Calculated properties

Q: What does PET-OMat-S (machine-learned potential) give for ordered InAs₀.₂₅Sb₀.₇₅ [P3m1, no. 156]?
A: The formation energy per atom is -0.1 eV per atom.

Q: What does hybrid DFT (HSE06) give for Ba2 Ca1 Pb1 Te4 [P2/m, no. 10] (remark: doubtful: it includes the strain energy of another functional's geometry)?
A: The formation energy per atom is -1.6 eV per atom.

Q: What does DFT (r2SCAN) give for Al4 Co2 Rh1 [R-3m, no. 166]?
A: The formation energy per atom is -0.6 eV per atom.

Task: estimate the SevenNet-0 (machine-learned potential) result for Ba1 Ca1 F6 Sr1 [Imm2, no. 44].
Answer: formation energy per atom -3.9 eV per atom